- AlMg4Ba (Pmma): DFT-r2SCAN Ba 5d contribution to N(E_F) in states per eV per Ba atom 0.82, Al 3p contribution to N(E_F) in states per eV per Al atom 0.37
- hafnium (Hf) (R-3m): DFT-r2SCAN formation energy 0.04 eV per atom
- Nb3Rb5OF18 (I4cm): DFT-HSE06 theoretical energy gap 6.16 eV
- Ga2MnHf (P4/mmm): DFT-r2SCAN net magnetization 0.00 μB per atom
- MnH2P2O7 (C2/c): r²SCAN+U hole mass along an axis tilted 16° from [10−1] 2.3 m_e
- In2Zn9Y (R-3m): DFT-r2SCAN 400–700 nm absorption cross section per volume of a sphere in water in the small-particle limit 7.3 μm²/μm³, 700–1350 nm absorption cross section per volume of a sphere in water in the small-particle limit 2.3 μm²/μm³
- Hf2ZrNi4Sb4 (I-42m): DFT-r2SCAN formation energy -0.69 eV per atom
- Gd2Te4O11 (C2/c): DFT-r2SCAN electron effective mass 2.40 m_e
- AmSrO4 (Pbcm): DFT-r2SCAN average QTAIM charge of Sr 1.67 e, average QTAIM charge of Am 2.55 e, average QTAIM charge of O -1.05 e
- Zn2Ca2Ge (C2/m): DFT-r2SCAN (remark: metallic, and in good metals electrons carry most of the heat) Pugh's ratio B/G 1.49, longitudinal sound velocity 4.69 km s⁻¹, shear-wave speed c_s 2.79 km s⁻¹, average sound speed v_avg 3.09 km s⁻¹, Debye temp. 326 K, lower limit of lattice thermal conductivity 0.72 W/(m K)
- Cd2HgMgSe4 (I-42m): r²SCAN+rVV10 shifted to the HSE06 gap n(E ⊥ c) at 589 nm 2.75, RI at 589 nm (along c) 2.74
- AuCuZrMg (F-43m), 197Au Mössbauer spectrum: DFT-r2SCAN Mössbauer quadrupole splitting of gold 0.00 mm/s
- NaICl3 (C2/m): r²SCAN+rVV10 electron effective mass 1.40 m_e
- PmTb4N5 (I4/m): DFT-r2SCAN (remark: 4f levels left out) E_above_hull 10 meV atom⁻¹, crystallographic density D_x 9.24 g/cm³
- Al2Au5 (C2/c): DFT-r2SCAN C11 170 GPa, C12 126 GPa, C13 113 GPa, C22 168 GPa, C23 112 GPa, C33 151 GPa
- Sn4CuPd3Sr2 (P-4m2): DFT-r2SCAN plasma frequency 4.84 eV, root mean square (RMS) electron velocity on the Fermi surface 6.79 ×10⁵ m/s, resistivity–mean free path product (ρλ) 14.8 ×10⁻¹⁶ Ω m², smallest intraband plasma frequency 3.40 eV, ħω_p (max) 5.42 eV, resistivity × MFP along the best axis 11.6 ×10⁻¹⁶ Ω m²
- AcI2F (R3m): r²SCAN+rVV10 theoretical smallest direct gap 3.81 eV, theoretical fundamental gap including spin–orbit effects 3.42 eV
- SrPdIn5 (P4/mmm): DFT-r2SCAN hyperbolic bandwidth 0.00 eV, interband ε_2 averaged over 800–2500 nm 50
- Re3MgLa5O16 (P-1): DFT-r2SCAN C44 77.7 GPa, C55 75.0 GPa, C66 75.6 GPa, C14 6.5 GPa, C15 3.7 GPa, C16 -16.2 GPa
- Ba2KAsO (P4/mmm): r²SCAN+rVV10 DOS effective mass m_d* of the conduction band 0.29 m_e, conduction-band effective DOS at 300 K 4e+18 per cm³, energy offset of the second conduction band from the first 0.51 eV, effective hole mass 0.39 m_e, hole density-of-states effective mass 0.57 m_e, effective density of states at the valence band edge at 300 K 1.1e+19 per cm³
- NpMgCa2N4 (I4/mmm): DFT-HSE06 theoretical smallest direct gap 2.93 eV
- Ho2SiAt2 (R-3m): r²SCAN+rVV10 shifted to the HSE06 gap n(E ⊥ c) at 589 nm 1.94, RI at 589 nm (along c) 3.41
- GaZnMg2 (P4/mmm): DFT-r2SCAN ε_2^inter(3 eV) 15, ε_2^inter(5 eV) 1.5
- ordered Mg0.5Zn0.5Pt (P4/mmm): DFT-r2SCAN Mg-site V_zz -0.68 ×10²¹ V/m², quadrupole asymmetry parameter for magnesium 0.00, abs(C_Q) for Mg 3.27 MHz, highest pure quadrupole resonance frequency of magnesium 0.981 MHz, Zn-site V_zz -2.29 ×10²¹ V/m², quadrupole asymmetry parameter for zinc 0.00
- AlCr8Zr3 (P1): DFT-r2SCAN formation energy 0.12 eV per atom
- Y2Pd14B5 (I41/amd): DFT-r2SCAN plasma frequency 2.58 eV, root mean square (RMS) electron velocity on the Fermi surface 3.29 ×10⁵ m/s, resistivity–mean free path product (ρλ) 26.0 ×10⁻¹⁶ Ω m², smallest intraband plasma frequency 1.83 eV, ħω_p (max) 2.88 eV, resistivity × MFP along the best axis 21.0 ×10⁻¹⁶ Ω m²
- TcUC2 (Pnma): DFT-r2SCAN magnitude of the U spin magnetic moment with spin-orbit coupling 0.79 μ_B, net spin moment with SOC 0.97 μB per formula unit
- Cs3RbV2O7 (C2/m): DFT-r2SCAN formation energy -2.47 eV per atom
- PuIn2AcTe4 (P2/m): r²SCAN+rVV10 shifted to the HSE06 gap theoretical absorption threshold measured from the band-gap energy 0.36 eV, threshold energy for direct absorption of 10 per micrometer 1.56 eV, α_direct at λ = 589 nm 5.2 per μm, η_max of an ideal 0.5 μm thick solar cell (direct transitions only) 21.3 %
- ScPd2In7 (I4/mmm): DFT-r2SCAN NN Pd–In separation 2.72 angstrom, shortest In–In distance 3.15 angstrom, NN Sc–In separation 3.16 angstrom
- dimolybdenum nitride (Mo2N) (I4_1/amd): DFT-r2SCAN mean atoms-in-molecules (AIM) basin volume for Mo 13.6 Å3, mean atoms-in-molecules (AIM) basin volume for N 8.6 Å3
- Pd5HfSi (P4/mmm): DFT-HSE06 theoretical energy gap 0.00 eV